Computed values

r²SCAN run on Al₄Au₂Sc₃ (space group C2/m, monoclinic) finished: average distance from the Al site to its 3 nearest neighbors = 2.576 Å